Computed values

| Crystal | Space group | Case | Functional | Remark | Result |
|---|---|---|---|---|---|
| Hf2Pd9Sn | P4/mmm | - | r2SCAN+SOC | - | density of states within about 0.4 eV of the Fermi level 0.163 states/eV per atom |
| Y3CoAl3Sn2 | P-62m | - | r2SCAN | - | density of states within about 0.2 eV of the Fermi level 0.329 states/eV per atom |
| HfZrN | P3m1 | (11-20) surface, 11.3 Å film | PET-OMat-S (machine-learned potential) | - | surface energy 1.92 J/m2 |
| SrCF | C2/m | B substituting for C, 1 in 8 | r2SCAN | - | net spin moment of the cell 1 μB; largest spin moment on one atom 0.192 μB |
| MnFe2PdNi2 (110) | P4/mmm | slab thickness = 3.7 Å | HSE06 | doubtful | spin polarisation near the Fermi level -26.87 % |
| Zr5Pb3Se | P6_3/mcm | point defect Pb(i)^0, relative to the pure elements, supercell of 36 atoms | r2SCAN+SOC | doubtful: it includes the strain energy of another functional's geometry | formation energy 5.95 eV |
| TiSiC2 | P3m1 | - | PBEsol | - | elastic constant C13 136.6 GPa; elastic constant C33 188.5 GPa; elastic constant C44 71.16 GPa; Poisson's ratio (Hill average) 0.312; longitudinal speed of sound in a polycrystal 8.863 km/s; transverse speed of sound in a polycrystal 4.632 km/s |
| GaAl2As3 | P3m1 | neutral As vacancy (next to 1 Al and 3 Ga), 24-atom cell, from the pure elements | PBEsol | - | formation energy 3.05 eV |
| FePt4Pd4 | I4/mmm | - | vdW-DF-cx | doubtful: it includes the strain energy of another functional's geometry | formation energy -0.10 eV/atom |
| RhPt3 (100) | I4/mmm | slab thickness = 9.7 Å | r2SCAN+SOC | - | density of states within about 0.2 eV of the Fermi level 1.642 states/eV per atom |
| CeCoC2 (010) | Cc | slab thickness = 10.4 Å | PBEsol | - | density of states within about 0.2 eV of the Fermi level 1.485 states/eV per atom |
| Ba2In3Bi2 | C2/m | - | PBEsol | - | volume 32.8 Å³/atom |
| YCu4Al2 (101) | I4/mmm | slab thickness = 11.9 Å | HSE06 | - | density of states within about 0.2 eV of the Fermi level 0.263 states/eV per atom |
| ordered InP0.25Sb0.75 (11-20) | R3m | slab thickness = 11.2 Å | r2SCAN+D3(BJ) | - | calculated band gap 0.85 eV |
| TiPd | P21/m | - | PBEsol | - | formation energy -0.57 eV/atom |
| Li2SeI6 | R-3 | ultrathin sheet, 1-layer slab | PBEsol+D3(BJ) | - | ionization potential 6.18 eV |
| K3NbSe2Te2 | Fmm2 | - | HSE06 | - | calculated band gap 2.00 eV |
| Y8Cu3Au3Zn2 | I4/mmm | - | r2SCAN+rVV10 | - | volume 21.8 Å³/atom |
| Mo2CoNi2Si4 | P-3m1 | (10-10) surface, 13.0 Å film | r2SCAN | - | surface energy 1.86 J/m2 |
| MgCd2S3 (010) | Cmc2_1 | slab thickness = 3.5 Å | PBEsol | - | surface energy 0.37 J/m2 |
| BaPt2Al2 (100) | P4/nmm | slab thickness = 11.1 Å | PBEsol | - | work function 3.41 eV |
| Co2Al3Si | Fd-3m | point defect C(i)^0, 24-site supercell | PBEsol | - | density of states within about 0.4 eV of the Fermi level 0.460 states/eV per atom |
| In2Au2Sn | P-3m1 | - | r2SCAN+SOC | - | calculated band gap 0.00 eV |
| Zr4CoNi3Bi4 | P-43m | - | MACE-MPA-0 (machine-learned potential) | - | volume 20.4 Å³/atom |
| MnFe2Ni (11-20) | P-6m2 | slab thickness = 6.1 Å | PBEsol | doubtful | work function 4.29 eV |
| TlCuHfS3 | Cmcm | point defect N(S) (3-fold site), substituted fraction x = 1/18 | PBEsol | - | calculated widest gap near the Fermi level 0.770 eV; calculated gap between filled and empty levels 0.000 eV |
| Cu2BiInSe4 | I-42m | point defect Sb(Bi), substituted fraction x = 1/4 | MACE-MPA-0 (machine-learned potential) | - | substitution energy 0.37 eV |
| Ni8Sn2Sb (001) | Immm | slab thickness = 10.9 Å | r2SCAN+rVV10 | - | calculated band gap 0.00 eV |
| Hf2ZrC3 | I4/mmm | - | PBEsol | - | volume 12.4 Å³/atom |
| La8AuZn2 | C2/m | - | PET-OMAD-S (machine-learned potential) | - | volume 29.0 Å³/atom |
| W2NiIr3Co2 | Pm | - | PBEsol | - | density 17.93 g/cm³; mean distance to the nearest neighbour 2.564 Å; lattice constant a 5.276 Å; lattice constant b 4.250 Å; lattice constant c 5.302 Å; β of the conventional cell 119.2 ° |
| beta-RbCrCl3 | C2/m | (100) surface, 12.0 Å film | SOGGA | not the ground state | magnetic moment 0.80 μB/atom |